DFT-PBEsol gives the (001) surface of HfZrO4 (P21/c) (10.8 Å film) (remark: doubtful: it includes the strain energy of another functional's geometry) an E_surf of 1.42 J/m2.

MACE-MPA-0 (machine-learned potential) predicts that TiHfGeSi₃(100) (C2) (8.7 Å film) has an E_surf of 1.60 J/m2.